GGA-PBE run on Pb4C3Ge in P3m1, (11-20) surface, 9.8 Å film finished: ionization potential = 4.18 eV
GGA-PBEsol run on MnCo in P-6m2 finished: lattice parameter a = 2.435 angstrom, lattice parameter c = 3.897 angstrom, D_calc = 9.448 g cm⁻³, mean distance to the closest neighbouring atom = 2.403 angstrom, minimum interatomic distance = 2.403 angstrom
GGA-PBEsol run on Si2N2O in Cmc21, neutral Si interstitial, 40-atom cell, from the pure elements finished: energy of formation = 5.12 eV
r2SCAN+rVV10+SOC run on HfSTe in P3m1, 2D form, number of layers: 1 (remark: doubtful: it includes the strain energy of another functional's geometry) finished: formation energy = -1.33 eV/atom
GGA-PBEsol run on Si4H, sheet, with Cl for the outermost H finished: mean distance to the closest neighbouring atom = 2.235 angstrom, distance between the outermost atomic planes = 14.29 angstrom, shortest interatomic distance between a substituted site and the remainder of the film = 2.063 angstrom
r2SCAN+rVV10 run on NiSi in Pmmn, neutral O interstitial, 32-atom cell finished: density of electronic states g(E) within roughly 0.4 eV on either side of the Fermi level = 0.271 states/eV per atom
DFT-LDA run on A7 Sb, Te_Sb, 1/32 substitution (remark: doubtful: it includes the strain energy of another functional's geometry) finished: substitutional energy = 0.20 eV
HSEsol run on HfTiO₄ in C2/m, neutral V_O (site 1 of 4), 36-atom supercell finished: computed widest DOS gap near the Fermi level EF = 3.126 eV, computed energy gap between occupied and unoccupied states = 1.591 eV [observed: HfTiO4 (orthorhombic, Pbcn): optical gap 3.42 eV (film, annealed, indirect allowed transition, XPS Hf:Ti 0.38:0.62, optical absorption)]
GGA-PBE run on orthorhombic PtSi(001) in Pnma, 12.0 Å thick film finished: mean distance to the closest neighbouring atom = 2.420 angstrom, film thickness measured between the outermost atomic centers = 10.95 angstrom, minimum interatomic distance = 2.382 angstrom
HSE03 run on Al6PAs5 in Pm, neutral As-on-Al antisite (site 5 of 6), 24-atom cell (remark: doubtful: the step to a band edge, which was taken from another method's bands, may not hold here) finished: computed energy gap between occupied and unoccupied states = 0.084 eV
rev-vdW-DF2 run on rhombohedral BN, 2D form, 4L (remark: doubtful) finished: ionization potential = 5.61 eV
r²SCAN run on HfTaC₂(11-20) in R-3m, 9.6 Å thick film finished: work function = 3.62 eV